DFT results

According to DFT (r2SCAN), Zn3PtCa(110) surface (Cmcm, no. 63) (20.5 Å thick layer) has a density of states within about 0.2 eV of the Fermi level of 0.364 states/eV per atom.
At the hybrid DFT (HSE06) level, SnAgLu(10-10) surface (P63mc, no. 186) (8.0 Å thick layer) shows a density of states within about 0.2 eV of the Fermi level of 0.371 states/eV per atom.
According to r2SCAN+SOC, MoWNbTa(110) surface (P4mm, no. 99) (11.3 Å thick layer) has a density of states within about 0.2 eV of the Fermi level of 0.768 states/eV per atom.
At the hybrid DFT (HSE06) level, AgLaMgSi2(100) surface (I-4m2, no. 119) (8.5 Å thick layer) shows a density of states within about 0.2 eV of the Fermi level of 0.446 states/eV per atom.
At the DFT (PBEsol) level, the (110) surface of Ta3TiVC5 (I4mm) (8.7 Å film) shows a density of states within about 0.2 eV of the Fermi level of 0.387 states/eV per atom.
At the r2SCAN+SOC level, VHf2C3(110) surface (I4/mmm, no. 139) (9.0 Å thick layer) shows a density of states within about 0.2 eV of the Fermi level of 0.281 states/eV per atom.
According to DFT (PBEsol), VBa2S4(100) surface (I4/mmm, no. 139) (11.5 Å thick layer) has a density of states within about 0.2 eV of the Fermi level of 0.355 states/eV per atom, a spin polarisation near the Fermi level of 74.43 % and a largest spin moment on one atom of 1.135 μB.
According to DFT (r2SCAN), NbHf4N5 (I4/m, no. 87) has a density of states within about 0.2 eV of the Fermi level of 0.241 states/eV per atom.
At the hybrid DFT (HSE06) level, ZnSc6Se5(010) surface (C2/m, no. 12) (5.7 Å thick layer) shows a density of states within about 0.2 eV of the Fermi level of 0.454 states/eV per atom.
At the DFT-LDA level, CuAu4Pd3(010) surface (C2/m, no. 12) (8.0 Å thick layer) shows a density of states within about 0.2 eV of the Fermi level of 0.568 states/eV per atom.
According to DFT (r2SCAN), GaRu2V2(110) surface (Cmcm, no. 63) (5.9 Å thick layer) has a density of states within about 0.2 eV of the Fermi level of 0.786 states/eV per atom.
At the OFR2 level, V4Au2CN (P-3m1) shows a density of states within about 0.2 eV of the Fermi level of 0.642 states/eV per atom.